## monoclinic hafnium oxide in P2$_1$/c, monoclinic, substitutional calcium on the hafnium site, net spin 1 μB at charge -1 and 0 μB at charge -2
r²SCAN + one-dimensional multiphonon theory with HSE06 coupling results
remark: one charge is never the lowest (negative U); the host also self-traps holes; from an extrapolated curve; near or past the s-wave limit, so it only shows fast capture; such values missed their lab check badly, and real capture can be far faster
direct multiphonon capture cross-section at 300 K (hole capture at charge -2): 5.3e-13 cm²

## AlN in F-43m, Si on Al's site at the intrinsic stacking fault on (111), charge +1
r²SCAN (VASP) results
remark: not checked against measurements; uncertain by about 0.02 eV from the potential step across the fault
segregation energy (on the site nearest the fault plane, negative if bound, from the side of the polar fault on which the guest's energy is lower): 0.264 eV
segregation energy (on the lowest site near the fault, negative if bound, from the side of the polar fault on which the guest's energy is lower): 0.058 eV

## an extra C atom in amorphous Ti42Si8N50, mean over cells, without zero-point energy
DFT-r2SCAN results
remark: not checked against measurements; a site's energy may be too low, if the glass itself settled; a learned potential made the glass
solution energy at the most stable site (per atom, from diamond): -0.50 eV

## HfCp(NMe2)3 adsorbed on bare bixbyite Y2O3(111), coverage 0.52 per nm², intact
HSE06-D3//r²SCAN+rVV10 results
remark: not checked against measurements
adsorption energy (negative if bound): -3.18 eV

## diamond-cubic germanium, substitutional hafnium, neutral, Hf relaxed off the site, like an interstitial beside a vacancy
PBEsol (partly with r²SCAN force constants) + T-matrix and Boltzmann transport results
remark: the same calculation in r2SCAN missed its lab check; rough, as it's largely extrapolated to long waves; rough, as its electronic state depends on the k-points; the host's gap nearly or wholly closes in this functional; rough, as an atom is too loosely held to be harmonic; sensitive to a small gap between the defect's levels
lattice thermal conductivity at 300 K (1e21 defects/cm³): 2.24 W/(m K)

## clean Si0.5Ge0.5(001)-2×1, band of the symmetric As-H stretch of AsH2 bonded to Si (one mode per cell) at the reacting site after the step AsH3(g) → AsH2* + H* (at the two atoms of one dimer (bare Si and bare Si)), 2.5 nm² cell
rev-vdW-DF2 results
remark: the product may have lower forms
harmonic wavenumber: 2029 cm-1

## Mg and Ti co-doped wurtzite GaN (25% and 25% of cation sites, respectively), stress-free, one quasi-random Ga24Mg12Ti12N48 cell
DFT-PBEsol results
remark: the same calculation in r2SCAN+rVV10 missed its lab check
optical permittivity perpendicular to c: 6.40
optical permittivity along c: 6.67

## nickel monosilicide in Pnma, orthorhombic, MnP-type structure, axes b < a < c, in compression along [100], other stresses relaxed
DFT-PBEsol results
remark: not well converged with the k-mesh, so an early peak may not be real
true compressive stress (at 0.8% compressive strain): 1.43 GPa
true compressive stress (at 2% compressive strain): 3.49 GPa
true compressive stress (at 4% compressive strain): 7.30 GPa
true compressive stress (at 6% compressive strain): 12.8 GPa
true compressive stress (at 8% compressive strain): 18.6 GPa
true compressive stress (at 10% compressive strain): 24.0 GPa

## acetone adsorbed on diamond(100)-(2×1), with one H on each dimer atom, coverage 0.99 per nm², intact
r²SCAN+rVV10 results
remark: not checked against measurements
adsorption energy (negative if bound): -0.34 eV

## vacancy-compensated Ga-doped Pca2₁ Hf$_{0.5}$Zr$_{0.5}$O$_2$, Ga on 6.25% of cation sites and vacancies on 1.56% of O sites, stress-free, one quasi-random Hf15Zr15Ga2O63 cell
r²SCAN+rVV10 results
effective coordination number of O: 3.3
mean bond length of O: 2.121 Å

## a 6-atom Mo cluster on monolayer h-BN, unreacted with the surface
rev-vdW-DF2 results
remark: the same calculation in r2SCAN+rVV10 missed its lab check
energy of the heaped or upright form less the flat-lying form: -2.89 eV

## an O vacancy in amorphous InGaZnO4 of low density (5.24 g/cm³), 168-atom sample no. 3
HISS results
remark: a learned potential made the glass; not checked against measurements; corrected for the glass's own relaxation
long-range migration barrier from the deepest site (charge +2): 1.97 eV

## bare NiAl(110), I atom (bonded to Ni and Al of the surface) of reacted SiI4 (split into Si (on Al and Ni) and 4 × I (on Al and Ni)), coverage 1.08 per nm²
r²SCAN+rVV10 results
remark: other products may be lower
bond length I-Ni (to the surface): 2.60 Å
bond length I-Al (to the surface): 2.97 Å
height above the adsorbate-free surface's top heavy atom: 2.4 Å

## BHF$_2$* → BF$_2$* + H* on W(110)
optB88-vdW//rev-vdW-DF2 results
remark: the same calculation in rev-vdW-DF2 missed its lab check
activation barrier from the adsorbed reactant: 0.22 eV
energy of the transition state relative to the gas-phase reactant: -0.93 eV

## process SnF$_2$Cl(g) + e⁻ → SnF$_2$(g) + Cl⁺(g) + 2e⁻
B2GP-PLYP-D3(BJ)//ωB97X-D3(BJ) results
remark: not checked against measurements
thermochemical threshold energy at 0 K: 14.34 eV

## wurtzite-type AlN(0001) capacitor with N-terminated VN(111) electrodes at zero bias, 8 cation planes thick, rock-salt VN strained to fit the film, abrupt single-domain model
PBEsol on r²SCAN+rVV10 geometries results
remark: the same calculation in r2SCAN+rVV10 missed its lab check; the electrode is strained by up to 5.6%; an electrode reconstructed; includes any change in the interface's bonding
change in the electron barrier on polarization switching (pointing away from the electrode minus toward it): -0.47 eV

## gaseous Ta(OH)4⁺, singlet, cation of: tetrahydroxotantalum
ωB97X-D3(BJ) results
Hirshfeld charge on the Ta atom: 1.12 e
Hirshfeld charge on each hydroxo ligand: -0.03 e

## pristine Mo(110) compared to a-HfO$_2$ with a surface OH density of 6.7 per nm², initial uptake of MoCl5 after the inhibitor 3-hexyne (100 Pa; a full layer wherever it stays), precursor at 10 Pa
transition-state theory on optB88-vdW//r²SCAN+rVV10 (no better than guessing on published processes) results
remark: r2SCAN+rVV10 missed its lab check on sticking probabilities; first steps on ideal surfaces, not a film's selectivity; one patch of a glass that a learned potential made; this approach missed its lab check on selectivity; uptake on HfO2 may be too high; uptake on Mo(110) is rough
log10 of the uptake rate on Mo(110) over that on HfO2 (250 °C): -0.8

## SiGe (F-43m) with Al on 3.12% of the Ge sites (7.3×10²⁰ cm⁻³), ordered alloy, periodic array of neutral dopants, at the undoped r2SCAN lattice, no spin-orbit coupling
LAK on r²SCAN geometries results
remark: the same calculation in HSE06 missed its lab check
calculated change in the band gap (undoped host with as many holes in jellium): 0.015 eV
optical effective mass (undoped host with as many holes in jellium): 0.335 m_e
unscreened plasma energy (undoped host with as many holes in jellium): 1.74 eV

## wurtzite ZnO in P63mc, interstitial Co
r²SCAN with HSE06 band edges results
remark: a lower state may be missing; less sure for a partly filled d or f shell; the host's gap may be too narrow
transition level above valence band (+2/+1): 2.02 eV
transition level below conduction band (+2/+1): 0.52 eV

## surface step CHCHCH* + O* → CHCHC* + OH* on the (211) face of rhodium
rev-vdW-DF2 results
remark: not checked against measurements
reaction energy (each species adsorbed separately): -0.64 eV

## amorphous In-Ga-Zn-O (In:Ga:Zn = 5:1:3), O atom (of a hydroxyl; neighbours In at 2.21 Å (which has 6 O), In at 2.25 Å (5 O), In at 2.37 Å (6 O); H at 1.000 Å; 1.0 Å from the defect) at interstitial H (charge +1; as a hydroxyl; nearest metals Zn at 2.3 Å, In at 2.6 Å, In at 2.7 Å, In at 2.8 Å and In at 2.9 Å)
r²SCAN with a full core hole results
remark: such values missed their lab check; a learned potential made the glass
shift of the onset of the O K-edge absorption (relative to the same atom without the defect): 1.39 eV
shift of the centroid of the O K-edge absorption (relative to the same atom without the defect): 1.16 eV

## gas-phase reaction NHCHCHNH → NHCHCN + H2
r²SCAN+rVV10//PBE0-D3(BJ) results
remark: the same calculation in ωB97M-V missed its lab check on main-group barriers
activation enthalpy at 298 K (one step): 378.1 kJ/mol

## c-silicon, indium-indium pair (In$_{Si}$–In$_{Si}$), charge -1, spin 1/2, about D3d symmetry, nucleus: Si with 4 Si at 2.34 to 2.36 Å, 5.83 Å from the atom with the most spin, mean of 6 alike
DD-PBE0 on HSE06 geometries results
net spin on the atom (in its Voronoi cell): 0.015 electrons

## 1 ML H(fcc)/Ru(0001), surface Ru atom (bonded to 2 H and 9 Ru, and to N of the adsorbate; 0.1 Å above the adsorbate-free surface's top heavy atom; one of 2 alike) beside reacted NH (turned into NH2 (with H from the slab, on Ru)), coverage 0.99 per nm²
PBEsol ΔSCF on r²SCAN+rVV10 geometries results
remark: other products may be lower
core-level Ru 3d5/2 binding energy (from the Fermi level, calibrated to one measured line): 280.02 eV
core-level Ru 3d5/2 binding-energy shift (relative to the substrate's own line): 0.03 eV

## 4H-silicon carbide, substitutional tungsten on the carbon site, on the 2b site with 4 Si neighbours at a mean 1.88 Å
DFT-HSE06 results
emission width at 300 K (hole capture at charge 0): 0.35 eV

## amorphous In-Zn-O with In:Zn = 5:1, O atom (bonded to 3 In at 2.07 to 2.22 Å), defect-free, quenched sample 2
DFT-r2SCAN results
remark: such values missed their lab check; a learned potential made the glass
quadrupole coupling C_Q of ¹⁷O: 4.18 MHz
field-gradient asymmetry η: 0.20

## Σ3 (110)/(114)[1$\bar{1}$0] asymmetric tilt GB in B1-TiC
DFT-r2SCAN results
remark: not checked against measurements
work of cleaving the perfect crystal on the boundary's planes: 7.29 J/m²

## O vacancy with 2 added H near the a-SiO$_2$/a-InGaZnO$_4$ interface (model 2), 2.3 Å into the amorphous InGaZnO4 from interface 1
DFT-r2SCAN results
remark: one site in one model; one charge is only metastable; the glass itself may hold the carrier; the same calculation in HSE06 missed its lab check
transition level above valence band of amorphous InGaZnO4 (+2/+1): 2.46 eV

## Ti in place of one Si atom 3.1 Å below the Ni-terminated δ-Ni2Si(100) surface, axes b < a < c
RPBE on rescaled rev-vdW-DF2 geometries results
remark: the same calculation in rev-vdW-DF2 missed its lab check on pure metals; the clean slab may be magnetic
substitution energy (Ti taken from solid Ti, Si returned to solid Si): 0.65 eV

## SiH$_2$I$_2$* dissociation to SiHI$_2$* + H* on Si-terminated RhSi(011), a MnP-type structure indexed with b < a < c
rev-vdW-DF2 results
remark: this method missed its lab check; it probably has a faster way to split; the saddle is mainly another motion than the bond's breaking
activation barrier from the adsorbed reactant: 0.04 eV
energy of the transition state relative to the gas-phase reactant: -0.73 eV

## gaseous GaCl3(thf), name: trichloro(tetrahydrofuran)gallium
ωB97M-V//ωB97X-D3(BJ) results
remark: not checked against measurements
vertical ionization energy: 10.94 eV
adiabatic ionization energy: 10.00 eV
adiabatic electron affinity (the anion is in loosely held pieces): 1.04 eV
anion vertical detachment energy (the anion is in loosely held pieces): 3.49 eV